DFT results

| Compound | System | Theory | Remark | Result |
|---|---|---|---|---|
| elementary step CH3C(O)2CC(CH2)O* + * → CH3C(O)O* + CH2C(C)O* on Rh(211) | - | harmonic transition-state theory on RPBE//rev-vdW-DF2 | - | base-10 logarithm of the forward reaction rate constant in s⁻¹ at 200 °C 8.1; base-10 logarithm of the forward reaction rate constant in s⁻¹ at 300 °C 9.1; base-10 logarithm of the forward reaction rate constant in s⁻¹ at 400 °C 9.8; log10 kb (s⁻¹ per site, unit coverages) at 300 °C -12.7 |
| Nd:HfO2 in the antipolar Pbca phase, 12.5 cation% Nd, with compensating V_O on 3.12% of O sites | no applied stress, one SQS realization with cell contents Hf28Nd4O62 | HSE06 on r2SCAN+rVV10 geometries | not checked against measurements; the polar phase is strongly distorted | energy above the polar orthorhombic phase (Pca2_1) 0.8 meV per formula unit |
| GeH4 adsorbed on the clean anatase TiO2(101) surface | non-dissociative adsorption, θ = 0.86 nm⁻² | r2SCAN+rVV10 | - | surface deformation energy 0.02 eV; molecular deformation energy on adsorption 0.01 eV; E_int between the deformed adsorbate and surface -0.37 eV; nonlocal vdW term of the adsorption energy -0.16 eV; ΔZPE_ads 0.03 eV; highest-frequency harmonic mode of the adsorbate 2204 1/cm |
| the gas-phase ligand exchange SiCl(CH3)3 + BH3 → SiHCl(CH3)2 + BH2CH3 | - | transition-state theory with Eckart tunneling on ωB97M-V//ωB97X-D3(BJ) | not checked against measurements | log10(k∞/cm³ molecule⁻¹ s⁻¹) at 100 °C -21.5; log10(k∞/cm³ molecule⁻¹ s⁻¹) at 200 °C -19.9; log10(k∞/cm³ molecule⁻¹ s⁻¹) at 300 °C -18.8; log10(k∞/cm³ molecule⁻¹ s⁻¹) at 400 °C -18.1 |
| p(2×2)-O/Ir(111) (0.25 ML, fcc hollow) | C atom (bonded to 3 H and N; C-N 1.46 Å; one of 2 alike) of intact adsorbed SiMe2(NMe2)2, adsorbed at an areal density of 0.98/nm² | r2SCAN ΔSCF on r2SCAN+rVV10 geometries | its lab check passed, but had no case like this | C 1s XPS peak position on a Fermi-referenced binding-energy scale calibrated with one measured line 285.43 eV |
| the reaction Al(N(CH3)2)2(acac)* → Al(N(CH3)2)2* + acac* on Al/Ir-terminated IrAl(110) | acac: acetylacetonate | r2SCAN+rVV10//rev-vdW-DF2 | the same calculation in rev-vdW-DF2 missed its lab check; the saddle has no imaginary mode on a rigid slab; the barrier may be too low, as DFT didn't follow the whole path | activation energy from the adsorbed reactant 1.09 eV; apparent activation energy relative to the gas-phase reactant -2.04 eV |
| polar orthorhombic HfO2 (space group Pca2₁) | (111) growth plane, +2% biaxial strain | r2SCAN+rVV10 | - | effective coordination of Hf atoms 6.7; mean bond length around Hf 2.142 angstrom; effective coordination of O atoms 3.4; mean bond length around O 2.141 angstrom |
| HfO2, tetragonal, S.G. P42/nmc, cation sites 3.12% Sc and 3.12% Nb | no applied stress, one SQS realization with cell contents Hf30ScNbO64 | r2SCAN meta-GGA | not checked against measurements; the tetragonal cell is distorted, and is tetragonal only on average | computed VBM–CBM gap (counting any defect levels) 3.66 eV |